Relaxed structures from a DFT study of these cases:
- the etch step (*Si)3SiCl + Br2(g) → (*Si)2SiBrCl + *SiBr (Br2 breaking the Si-Si back bond) on Si(111), with one Cl on each top Si atom
- the etch step Br2(g) → 2 Br (near the surface, with no covalent bond to it), with none of the surface's bonds parted (the first reaction of Br2 near the Si-Si back bond of (*Si)3SiCl) on Si(111), with one Cl on each top Si atom

They can include metastable forms and reference structures, such as a clean host or a free molecule. Learned potentials proposed many of the starting structures, and made any amorphous part.

A slab (Br2Cl9H9Si54), relaxed in r2SCAN+rVV10 with the first 27 atoms held:
74
Lattice="11.531 0 0 -5.7655 9.9861 0 0 0 30" pbc="T T F"
H 1.921 1.11 6
H 5.765 1.11 6
H 9.609 1.11 6
H 0 4.439 6
H 3.843 4.439 6
H 7.687 4.439 6
H -1.922 7.767 6
H 1.921 7.767 6
H 5.765 7.767 6
Si 1.922 1.11 7.495
Si 5.765 1.11 7.495
Si 9.609 1.11 7.495
Si 0 4.438 7.495
Si 3.844 4.438 7.495
Si 7.687 4.438 7.495
Si -1.922 7.767 7.495
Si 1.922 7.767 7.495
Si 5.766 7.767 7.495
Si 0 0 8.28
Si 3.844 0 8.28
Si 7.687 0 8.28
Si -1.922 3.329 8.28
Si 1.922 3.329 8.28
Si 5.766 3.329 8.28
Si -3.844 6.657 8.28
Si 0 6.657 8.28
Si 3.844 6.657 8.28
Si -0.001 0 10.628
Si 3.844 0.001 10.628
Si 7.686 0.002 10.629
Si -1.922 3.329 10.629
Si 1.922 3.328 10.629
Si 5.766 3.331 10.627
Si -3.844 6.659 10.629
Si -0.001 6.657 10.627
Si 3.843 6.659 10.628
Si 0 2.22 11.416
Si 3.845 2.22 11.415
Si 7.687 2.22 11.416
Si -1.922 5.547 11.417
Si 1.922 5.549 11.415
Si 5.765 5.548 11.416
Si -3.843 8.878 11.416
Si 0.001 8.876 11.416
Si 3.844 8.878 11.415
Si 0 2.218 13.771
Si 3.844 2.222 13.77
Si 7.686 2.22 13.771
Si -1.922 5.548 13.772
Si 1.922 5.548 13.769
Si 5.764 5.549 13.77
Si -3.845 8.878 13.771
Si 0 8.876 13.772
Si 3.841 8.877 13.77
Si 1.924 1.111 14.543
Si 5.764 1.11 14.538
Si 9.608 1.11 14.541
Si 0 4.437 14.541
Si 3.843 4.44 14.54
Si 7.686 4.439 14.541
Si -1.923 7.768 14.542
Si 1.921 7.766 14.543
Si 5.764 7.769 14.538
Cl 1.933 1.117 16.606
Cl 5.765 1.104 16.602
Cl 9.606 1.112 16.603
Cl 0.004 4.437 16.601
Cl 3.844 4.439 16.602
Cl 7.686 4.44 16.602
Cl -1.927 7.769 16.605
Cl 1.931 7.764 16.606
Cl 5.767 7.767 16.602
Br 5.698 3.312 19.746
Br 5.822 5.594 19.719

A slab (Br2Cl9H9Si54), relaxed in r2SCAN+rVV10 with the first 27 atoms held:
74
Lattice="11.531 0 0 -5.7655 9.9861 0 0 0 30" pbc="T T F"
H 1.921 1.11 6
H 5.765 1.11 6
H 9.609 1.11 6
H 0 4.439 6
H 3.843 4.439 6
H 7.687 4.439 6
H -1.922 7.767 6
H 1.921 7.767 6
H 5.765 7.767 6
Si 1.922 1.11 7.495
Si 5.765 1.11 7.495
Si 9.609 1.11 7.495
Si 0 4.438 7.495
Si 3.844 4.438 7.495
Si 7.687 4.438 7.495
Si -1.922 7.767 7.495
Si 1.922 7.767 7.495
Si 5.766 7.767 7.495
Si 0 0 8.28
Si 3.844 0 8.28
Si 7.687 0 8.28
Si -1.922 3.329 8.28
Si 1.922 3.329 8.28
Si 5.766 3.329 8.28
Si -3.844 6.657 8.28
Si 0 6.657 8.28
Si 3.844 6.657 8.28
Si 0 0 10.628
Si 7.688 0 10.628
Si -1.922 3.331 10.628
Si 1.922 3.329 10.628
Si 5.766 3.329 10.628
Si -3.844 6.657 10.629
Si 0.001 6.656 10.629
Si 3.844 6.658 10.629
Si -1.921 9.985 10.628
Si 0 2.22 11.413
Si 3.845 2.218 11.413
Si 7.689 2.22 11.413
Si -1.921 5.549 11.419
Si 1.923 5.547 11.417
Si 5.765 5.547 11.418
Si -3.843 8.876 11.414
Si 0.002 8.875 11.414
Si 3.844 8.876 11.416
Si -0.002 2.22 13.767
Si 3.845 2.221 13.767
Si 7.69 2.221 13.768
Si 1.923 5.547 13.773
Si 5.765 5.548 13.774
Si -1.921 5.55 13.776
Si -3.844 8.874 13.768
Si 0.001 8.874 13.769
Si 3.843 8.876 13.771
Si 1.922 1.109 14.53
Si 5.768 1.109 14.53
Si 9.61 1.109 14.54
Si 0.001 4.438 14.543
Si 3.845 4.436 14.546
Si 7.688 4.439 14.545
Si -1.92 7.771 14.546
Si 1.923 7.766 14.543
Si 5.766 7.767 14.543
Cl 1.909 1.111 16.595
Cl 5.785 1.11 16.596
Cl 9.612 1.11 16.601
Cl 0.004 4.436 16.604
Cl 3.846 4.416 16.609
Cl 7.688 4.437 16.607
Cl -1.919 7.792 16.608
Cl 1.923 7.766 16.604
Cl 5.768 7.766 16.604
Br 3.857 1.16 19.403
Br 3.842 1.183 21.696

A slab (Br2Cl9H9Si54), relaxed in r2SCAN+rVV10 with the first 27 atoms held:
74
Lattice="11.531 0 0 -5.7655 9.9861 0 0 0 30" pbc="T T F"
H 1.921 1.11 6
H 5.765 1.11 6
H 9.609 1.11 6
H 0 4.439 6
H 3.843 4.439 6
H 7.687 4.439 6
H -1.922 7.767 6
H 1.921 7.767 6
H 5.765 7.767 6
Si 1.922 1.11 7.495
Si 5.765 1.11 7.495
Si 9.609 1.11 7.495
Si 0 4.438 7.495
Si 3.844 4.438 7.495
Si 7.687 4.438 7.495
Si -1.922 7.767 7.495
Si 1.922 7.767 7.495
Si 5.766 7.767 7.495
Si 0 0 8.28
Si 3.844 0 8.28
Si 7.687 0 8.28
Si -1.922 3.329 8.28
Si 1.922 3.329 8.28
Si 5.766 3.329 8.28
Si -3.844 6.657 8.28
Si 0 6.657 8.28
Si 3.844 6.657 8.28
Si 3.843 0.11 10.622
Si 2.039 3.283 10.633
Si 5.65 3.285 10.633
Si 9.609 3.302 10.596
Si 0.008 6.647 10.63
Si 7.681 6.647 10.63
Si 3.844 6.7 10.643
Si 1.92 9.98 10.642
Si 5.766 9.98 10.642
Si 0.048 2.246 11.321
Si 7.641 2.246 11.321
Si -1.921 5.506 11.362
Si 1.953 5.522 11.384
Si 5.737 5.523 11.385
Si -3.798 8.89 11.354
Si -0.046 8.89 11.354
Si 3.844 8.905 11.515
Si 3.845 2.203 11.749
Si 0.041 2.269 13.643
Si 7.645 2.269 13.642
Si -1.921 5.48 13.702
Si 1.897 5.58 13.74
Si 5.792 5.579 13.741
Si -3.806 8.847 13.692
Si -0.037 8.847 13.692
Si 3.844 8.932 13.938
Si 9.609 1.264 14.491
Si 0.03 4.437 14.535
Si 7.661 4.436 14.535
Si -1.921 7.66 14.486
Si 1.843 7.801 14.537
Si 5.846 7.8 14.539
Si 1.704 0.982 14.659
Si 5.985 0.98 14.658
Si 3.844 5.1 14.936
Si 3.845 1.306 15.443
Cl 9.612 1.86 16.467
Br 3.843 3.339 16.519
Cl -1.923 7.093 16.473
Cl 1.278 7.821 16.528
Cl 6.411 7.824 16.529
Cl 0.893 0.962 16.568
Cl 6.801 0.96 16.565
Cl 0.243 4.441 16.587
Cl 7.447 4.439 16.587
Cl 3.844 6.27 16.643
Br 3.848 0.18 17.391

A slab (Br2Cl9H9Si54, net moment 2 μB), relaxed in r2SCAN+rVV10 with the first 27 atoms held:
74
Lattice="11.531 0 0 -5.7655 9.9861 0 0 0 27.5" pbc="T T F"
H 1.921 1.11 6
H 5.765 1.11 6
H 9.609 1.11 6
H 0 4.439 6
H 3.843 4.439 6
H 7.687 4.439 6
H -1.922 7.767 6
H 1.921 7.767 6
H 5.765 7.767 6
Si 1.922 1.11 7.495
Si 5.765 1.11 7.495
Si 9.609 1.11 7.495
Si 0 4.438 7.495
Si 3.844 4.438 7.495
Si 7.687 4.438 7.495
Si -1.922 7.767 7.495
Si 1.922 7.767 7.495
Si 5.766 7.767 7.495
Si 0 0 8.28
Si 3.844 0 8.28
Si 7.687 0 8.28
Si -1.922 3.329 8.28
Si 1.922 3.329 8.28
Si 5.766 3.329 8.28
Si -3.844 6.657 8.28
Si 0 6.657 8.28
Si 3.844 6.657 8.28
Si 0.002 0 10.628
Si 3.845 0 10.628
Si 7.69 -0.001 10.628
Si -1.919 3.329 10.628
Si 1.921 3.328 10.629
Si 5.766 3.33 10.628
Si -3.842 6.658 10.628
Si 0.002 6.658 10.629
Si 3.846 6.656 10.628
Si -0.001 2.217 11.422
Si 3.844 2.219 11.415
Si 7.689 2.219 11.413
Si -1.92 5.548 11.415
Si 1.924 5.547 11.416
Si 5.769 5.549 11.419
Si -3.842 8.876 11.416
Si 0.001 8.879 11.417
Si 3.847 8.876 11.415
Si 0.008 2.222 13.779
Si 3.846 2.219 13.77
Si 7.694 2.221 13.767
Si -1.917 5.546 13.768
Si 1.928 5.545 13.769
Si 5.772 5.548 13.774
Si -3.84 8.877 13.769
Si 0.004 8.871 13.772
Si 3.851 8.872 13.769
Si 1.928 1.107 14.549
Si 5.77 1.109 14.536
Si 9.612 1.107 14.539
Si 0.005 4.442 14.548
Si 3.85 4.439 14.546
Si 7.693 4.438 14.548
Si -1.921 7.765 14.542
Si 1.928 7.764 14.543
Si 5.772 7.768 14.549
Cl 1.923 1.105 16.604
Cl 9.541 1.066 16.608
Cl 5.773 1.168 16.605
Cl -0.002 4.447 16.603
Cl 3.858 4.444 16.602
Cl 7.705 4.427 16.604
Cl -1.922 7.772 16.597
Cl 1.919 7.777 16.598
Cl 5.77 7.775 16.606
Br -0.574 1.93 19.252
Br -0.111 9.424 19.251

A slab (Br2Cl9H9Si54), relaxed in r2SCAN+rVV10 with the first 27 atoms held:
74
Lattice="11.531 0 0 -5.7655 9.9861 0 0 0 27.5" pbc="T T F"
H 1.921 1.11 6
H 5.765 1.11 6
H 9.609 1.11 6
H 0 4.439 6
H 3.843 4.439 6
H 7.687 4.439 6
H -1.922 7.767 6
H 1.921 7.767 6
H 5.765 7.767 6
Si 1.922 1.11 7.495
Si 5.765 1.11 7.495
Si 9.609 1.11 7.495
Si 0 4.438 7.495
Si 3.844 4.438 7.495
Si 7.687 4.438 7.495
Si -1.922 7.767 7.495
Si 1.922 7.767 7.495
Si 5.766 7.767 7.495
Si 0 0 8.28
Si 3.844 0 8.28
Si 7.687 0 8.28
Si -1.922 3.329 8.28
Si 1.922 3.329 8.28
Si 5.766 3.329 8.28
Si -3.844 6.657 8.28
Si 0 6.657 8.28
Si 3.844 6.657 8.28
Si 0 0 10.628
Si 3.844 0 10.628
Si 7.688 0 10.629
Si -1.921 3.328 10.628
Si 1.922 3.328 10.628
Si 5.766 3.329 10.628
Si -3.843 6.657 10.628
Si 0 6.657 10.628
Si 3.844 6.657 10.629
Si 0.001 2.219 11.415
Si 3.845 2.219 11.414
Si 7.689 2.219 11.415
Si -1.921 5.547 11.415
Si 1.923 5.548 11.415
Si 5.767 5.547 11.415
Si -3.843 8.876 11.415
Si 0.001 8.876 11.414
Si 3.845 8.876 11.416
Si 0.001 2.218 13.771
Si 3.845 2.218 13.769
Si 7.688 2.218 13.77
Si -1.921 5.546 13.771
Si 1.922 5.548 13.77
Si 5.767 5.548 13.77
Si -3.843 8.877 13.77
Si 0.001 8.877 13.769
Si 3.845 8.876 13.772
Si 1.924 1.11 14.541
Si 5.767 1.109 14.54
Si 9.611 1.109 14.542
Si 0.002 4.437 14.542
Si 3.845 4.438 14.537
Si 7.688 4.437 14.541
Si -1.92 7.766 14.537
Si 1.923 7.767 14.541
Si 5.768 7.767 14.541
Cl 1.93 1.11 16.601
Cl 5.763 1.108 16.601
Cl 9.612 1.109 16.604
Cl 0.005 4.435 16.604
Cl 3.845 4.437 16.6
Cl 7.687 4.435 16.604
Cl -1.918 7.768 16.6
Cl 1.921 7.768 16.604
Cl 5.772 7.768 16.604
Br 3.881 2.246 19.714
Br -1.963 9.946 19.729

A slab (Br2Cl9H9Si54), relaxed in r2SCAN+rVV10 with the first 27 atoms held:
74
Lattice="11.531 0 0 -5.7655 9.9861 0 0 0 30" pbc="T T F"
H 1.921 1.11 6
H 5.765 1.11 6
H 9.609 1.11 6
H 0 4.439 6
H 3.843 4.439 6
H 7.687 4.439 6
H -1.922 7.767 6
H 1.921 7.767 6
H 5.765 7.767 6
Si 1.922 1.11 7.495
Si 5.765 1.11 7.495
Si 9.609 1.11 7.495
Si 0 4.438 7.495
Si 3.844 4.438 7.495
Si 7.687 4.438 7.495
Si -1.922 7.767 7.495
Si 1.922 7.767 7.495
Si 5.766 7.767 7.495
Si 0 0 8.28
Si 3.844 0 8.28
Si 7.687 0 8.28
Si -1.922 3.329 8.28
Si 1.922 3.329 8.28
Si 5.766 3.329 8.28
Si -3.844 6.657 8.28
Si 0 6.657 8.28
Si 3.844 6.657 8.28
Si -3.732 6.723 10.526
Si 3.842 0.037 10.646
Si 5.736 3.341 10.65
Si 9.586 3.297 10.632
Si 0.034 6.635 10.647
Si 1.892 9.97 10.633
Si 5.726 9.983 10.632
Si 1.905 3.318 10.668
Si 3.839 6.626 10.651
Si -1.913 5.531 11.346
Si 5.929 5.642 11.251
Si -3.854 8.893 11.345
Si 7.644 2.205 11.415
Si 3.809 8.847 11.415
Si -0.027 8.86 11.429
Si -0.025 2.205 11.458
Si 3.799 2.217 11.567
Si 1.902 5.508 11.569
Br 4.311 4.69 13.31
Si 6.219 5.809 13.593
Si -2.028 5.538 13.666
Si -3.909 8.787 13.666
Si -0.142 2.138 13.83
Si 7.547 2.167 13.773
Si -0.056 8.846 13.791
Si 3.723 8.781 13.773
Si 3.602 2.102 14.054
Si 1.705 5.398 14.05
Si -1.99 7.728 14.508
Si 1.729 0.891 14.564
Si 9.454 1.02 14.552
Si 5.634 1.072 14.64
Si -0.281 4.383 14.563
Si 7.716 4.364 14.562
Si 1.82 7.67 14.639
Si 5.71 7.825 14.564
Si 2.952 3.921 15.563
Br 4.682 4.914 16.535
Cl 1.793 0.469 16.574
Cl 9.525 1.061 16.614
Cl 7.789 4.348 16.611
Cl -0.607 4.663 16.573
Cl -1.989 7.733 16.565
Cl 5.73 7.892 16.612
Cl 5.776 1.047 16.697
Cl 1.873 7.804 16.696
Cl 2.047 3.397 17.339

A slab (Br2Cl9H9Si54), relaxed in r2SCAN+rVV10 with the first 27 atoms held:
74
Lattice="11.531 0 0 -5.7655 9.9861 0 0 0 30" pbc="T T F"
H 1.921 1.11 6
H 5.765 1.11 6
H 9.609 1.11 6
H 0 4.439 6
H 3.843 4.439 6
H 7.687 4.439 6
H -1.922 7.767 6
H 1.921 7.767 6
H 5.765 7.767 6
Si 1.922 1.11 7.495
Si 5.765 1.11 7.495
Si 9.609 1.11 7.495
Si 0 4.438 7.495
Si 3.844 4.438 7.495
Si 7.687 4.438 7.495
Si -1.922 7.767 7.495
Si 1.922 7.767 7.495
Si 5.766 7.767 7.495
Si 0 0 8.28
Si 3.844 0 8.28
Si 7.687 0 8.28
Si -1.922 3.329 8.28
Si 1.922 3.329 8.28
Si 5.766 3.329 8.28
Si -3.844 6.657 8.28
Si 0 6.657 8.28
Si 3.844 6.657 8.28
Si 3.814 0.025 10.622
Si 7.684 0.017 10.613
Si -1.918 3.321 10.621
Si 7.682 6.595 10.624
Si 0.041 6.663 10.634
Si 3.854 6.65 10.643
Si -5.758 9.981 10.606
Si 5.756 3.342 10.653
Si 1.899 3.399 10.651
Si -3.849 8.818 11.332
Si -0.025 8.906 11.345
Si 0.011 2.209 11.386
Si 7.684 2.224 11.42
Si 3.8 2.27 11.437
Si -1.878 5.542 11.381
Si 3.845 8.887 11.361
Si 5.745 5.533 11.519
Si 1.96 5.598 11.566
Si -3.87 8.602 13.643
Si 0.063 2.187 13.722
Si -1.799 5.469 13.714
Si -0.056 8.91 13.665
Si 3.861 8.892 13.687
Si 3.77 1.822 13.774
Si 7.722 2.211 13.775
Si 5.758 5.408 13.93
Si 2.053 5.675 13.997
Si 1.795 0.743 14.418
Si 9.666 1.108 14.515
Si -1.879 7.677 14.481
Si 5.714 7.679 14.47
Si 1.868 7.948 14.463
Si 5.82 1.083 14.558
Si 0.142 4.398 14.557
Si 7.827 4.416 14.569
Si 3.975 5.163 15.518
Br 3.14 3.054 15.688
Cl 1.735 8.617 16.409
Cl 1.737 0.525 16.482
Cl 8.428 4.335 16.535
Cl -1.846 7.71 16.539
Cl 5.628 7.909 16.52
Cl 9.733 1.117 16.57
Cl 5.718 1.209 16.606
Cl 0.014 4.155 16.596
Cl 5.538 4.681 16.903
Br 2.73 5.857 17.316
